DFT results

r²SCAN predicts that Al in place of Cu at the Σ = 5 (310) symmetric tilt grain boundary (tilt axis [001]) in θ-CuAl2 (substituting for Cu on the boundary plane, one antisite atom per 0.91 nm²) (remark: not checked against measurements) has a segregation energy from substitutional solution in the CuAl2 bulk (negative when the solute is bound) of 0.00 eV.